Formula	Symmetry	Functional	Result
Ag6HgF8	R-3, rhombohedral	r2SCAN	average QTAIM charge of Ag 0.74 e; average QTAIM charge of Hg 1.32 e; average QTAIM charge of F -0.72 e
SrSbO2F	P2_1/m, monoclinic	r2SCAN	average QTAIM charge of Sr 1.68 e; average QTAIM charge of Sb 1.89 e; average QTAIM charge of O -1.35 e; average QTAIM charge of F -0.87 e